1. SiO2 on Si0.75Ge0.25(001) strained to the silicon lattice, Si dangling bond (backed by two Si and one Ge, a model of the Pb1 centre) near the interface, 1.0 Å into the Si0.75Ge0.25 from interface 1, total charge 0, reaction: Si-H + HCl → Si-Cl + H2: r2SCAN+rVV10 (remark: one path at one site in one model; not checked against measurements) E_rel of the initial state (ref. charge-neutral passivated site alone and free HCl) 0.34 eV, ETS − [E(neutral passivated site) + E(HCl, gas)] 1.45 eV, relative energy of the final state (zero = neutral passivated site alone + HCl gas) 0.53 eV, ΔE(∞), reactants and products each at infinite separation -0.13 eV